First-principles data

Crystal, Space group, Theory, Result
Cl2CsTbTe, Pnma, r2SCAN+rVV10, energy separation to the next conduction band at the CBM 0.08 eV; minimum VB1–VB2 splitting over states near the VBM 0.00 eV; hole effective mass in the lightest direction 0.29 m0; hole effective mass in the heaviest direction 23.27 m0; energy separation between the VBM and the opposite-spin valence band edge 0.00 eV; energy separation to the next band at the valence band maximum 0.05 eV
ordered Mg0.9375Zn0.0625S, I-43m, r2SCAN, energy separation to the next conduction band at the CBM 0.25 eV; minimum VB1–VB2 splitting over states near the VBM 0.00 eV; hole effective mass in the lightest direction 1.67 m0; hole effective mass in the heaviest direction 1.67 m0; energy separation between the VBM and the opposite-spin valence band edge 0.00 eV; energy separation to the next band at the valence band maximum 0.00 eV
SrLaAlGeO6, F-43m, r2SCAN, energy separation to the next conduction band at the CBM 0.69 eV; minimum VB1–VB2 splitting over states near the VBM 0.00 eV; hole effective mass in the lightest direction 1.71 m0; hole effective mass in the heaviest direction 1.71 m0; energy separation between the VBM and the opposite-spin valence band edge 0.00 eV; energy separation to the next band at the valence band maximum 0.00 eV
La3InO6, Cmc21, r2SCAN+rVV10, energy separation to the next conduction band at the CBM 1.35 eV; minimum VB1–VB2 splitting over states near the VBM 0.00 eV; hole effective mass in the lightest direction 2.16 m0; hole effective mass in the heaviest direction 16.06 m0; energy separation between the VBM and the opposite-spin valence band edge 0.00 eV; energy separation to the next band at the valence band maximum 0.11 eV
O7PdPr4, C2/m, r2SCAN+rVV10, energy separation to the next conduction band at the CBM 3.82 eV; minimum VB1–VB2 splitting over states near the VBM 0.13 eV; hole effective mass in the lightest direction 0.74 m0; energy separation between the VBM and the opposite-spin valence band edge 0.00 eV; energy separation to the next band at the valence band maximum 0.19 eV
Hf2TiSnO8, P2, r2SCAN+rVV10, energy separation to the next conduction band at the CBM 0.45 eV; minimum VB1–VB2 splitting over states near the VBM 0.01 eV; hole effective mass in the lightest direction 3.02 m0; hole effective mass in the heaviest direction 7.51 m0; energy separation between the VBM and the opposite-spin valence band edge 0.00 eV; energy separation to the next band at the valence band maximum 0.05 eV
InAsO4 (indium arsenate), P2/c, r2SCAN+rVV10, energy separation to the next conduction band at the CBM 3.40 eV; minimum VB1–VB2 splitting over states near the VBM 0.00 eV; hole effective mass in the lightest direction 3.38 m0; hole effective mass in the heaviest direction 6.70 m0; energy separation between the VBM and the opposite-spin valence band edge 0.00 eV; energy separation to the next band at the valence band maximum 0.51 eV
hexagonal dysprosium hydroxide, -, r2SCAN+rVV10, energy separation to the next conduction band at the CBM 1.90 eV; minimum VB1–VB2 splitting over states near the VBM 0.69 eV; hole effective mass in the lightest direction 0.64 m0; hole effective mass in the heaviest direction 2.25 m0; energy separation between the VBM and the opposite-spin valence band edge 0.00 eV; energy separation to the next band at the valence band maximum 0.79 eV